Calculated properties

* amorphous InGaZnO4, O atom (bonded to 1 In and 2 Ga; 3.40 Å from the defect) at an O vacancy (charge +2; the missing O was bonded to 1 In and 2 Zn; nearest metals In at 2.2 Å, Zn at 2.4 Å, Zn at 2.5 Å, Ga at 2.7 Å and Ga at 2.8 Å): LAK on r2SCAN geometries (remark: such values missed their lab check; a learned potential made the glass) ¹⁷O QCC (C_Q) 5.09 MHz
* amorphous mixed oxide of indium, gallium and zinc in the atomic proportions 4:2:3, O atom (bonded to 1 In, 1 Ga and 1 Zn; 3.23 Å from the defect) at an O vacancy holding one H (charge -1; as H on metal; the missing O was bonded to 1 In, 1 Ga and 2 Zn; nearest metals Zn at 1.6 Å, In at 2.0 Å, In at 2.2 Å, Zn at 2.3 Å and Ga at 3.0 Å): LAK on r2SCAN geometries (remark: such values missed their lab check; a learned potential made the glass; it may ionize in a larger cell; metals trap two of the electrons, and in HSE06 such forms are almost never as stable as charge +1) ¹⁷O QCC (C_Q) 5.47 MHz
* amorphous In-Ga-Zn oxide (In:Ga:Zn = 5:1:3), O atom (bonded to 1 Ga and 2 Zn; 2.90 Å from the defect) at an O vacancy (charge 0; the missing O was bonded to 2 In and 2 Zn; nearest metals In at 1.4 Å, Zn at 1.8 Å, Zn at 2.6 Å, In at 2.6 Å and Zn at 3.1 Å): LAK on r2SCAN geometries (remark: such values missed their lab check; a learned potential made the glass) ¹⁷O QCC (C_Q) 4.49 MHz
* amorphous mixed oxide of indium, gallium and zinc in the atomic proportions 1:2:1, O atom (bonded to 1 In and 3 Ga; 3.61 Å from the defect) at interstitial H (charge +1; as a hydroxyl; nearest metals Ga at 2.5 Å, In at 2.7 Å, Zn at 2.7 Å, In at 2.9 Å and Ga at 2.9 Å): HSE06 on r2SCAN geometries (remark: such values missed their lab check; a learned potential made the glass) ¹⁷O QCC (C_Q) -3.28 MHz
* amorphous Ga2O3, O atom (bonded to 3 Ga; 2.84 Å from the defect) at an O vacancy (charge +2; the missing O was bonded to 3 Ga; nearest metals Ga at 2.1 Å, Ga at 2.1 Å, Ga at 2.3 Å, Ga at 2.7 Å and Ga at 3.1 Å): DFT-r2SCAN (remark: such values missed their lab check; a learned potential made the glass) ¹⁷O QCC (C_Q) 4.62 MHz, η (EFG) 0.29
* amorphous In-Ga-Zn oxide (In:Ga:Zn = 2:1:2), O atom (bonded to 2 In and 2 Zn at 1.97 to 2.29 Å), defect-free, quenched sample 4: r2SCAN with semicore states (remark: such values missed their lab check; a learned potential made the glass) ¹⁷O QCC (C_Q) 2.45 MHz
* amorphous mixed oxide of indium, gallium and zinc in the atomic proportions 10:1:1, O atom (bonded to 4 In at 2.09 to 2.22 Å), quenched sample no. 2, free of defects: LAK on r2SCAN geometries (remark: such values missed their lab check; a learned potential made the glass) ¹⁷O QCC (C_Q) 1.60 MHz
* amorphous In-Ga-Zn oxide (In:Ga:Zn = 1:3:2), O atom (bonded to 2 In and 2 Ga; 3.69 Å from the defect) at interstitial H (charge +1; as a hydroxyl; nearest metals Ga at 2.5 Å, Zn at 2.7 Å, In at 2.8 Å, Ga at 3.4 Å and Ga at 3.4 Å): LAK on r2SCAN geometries (remark: such values missed their lab check; a learned potential made the glass) ¹⁷O QCC (C_Q) 1.21 MHz